Simulation summary

Compound; System; Method; Remark; Polar angle of the tail axis measured from the substrate normal [degrees]
pristine Nb(110); ordered monolayer of the carboxylic acid C5H10O2 (R-COOH → RCOO* + ½ H2, R = butyl), 4.34 molecules/nm², 1 per cell; rev-vdW-DF2; "this kind of calculation missed its lab check; such tilts were far too large; a carboxylate has bent over, and binds through its carbon too"; 46
pristine Al(111); ordered monolayer of the thiol C12H26S (R-SH → RS* + ½ H2, R = dodecyl), 4.84 molecules/nm², 1 per cell; rev-vdW-DF2; "this kind of calculation missed its lab check; such tilts were far too large"; 35
pristine Ti(0001); ordered monolayer of the phosphonic acid C18H39O3P (R-PO(OH)2 → RPO3H* + ½ H2, R = octadecyl), 4.49 molecules/nm², 1 per cell; rev-vdW-DF2; "this kind of calculation missed its lab check; r2SCAN+rVV10's magnetism here may be an artefact; such tilts were far too large; without spin, though the layer may be magnetic"; 40
pristine Re(0001); ordered monolayer of the amine C8H19N (R-NH2 → RNH2*, R = octyl), 5.08 molecules/nm², 1 per cell; rev-vdW-DF2; "this kind of calculation missed its lab check; such tilts were far too large"; 29